With DFT (PBEsol), we obtain for Fr2KI3 [P-3m1] (P3m1 order with 33% unlike pairs) a volume per atom of 53 A^3/atom. With MACE-MPA-0 (machine-learned potential), we obtain for CrCo3 [P63/mmc] a volume per atom of 11 A^3/atom.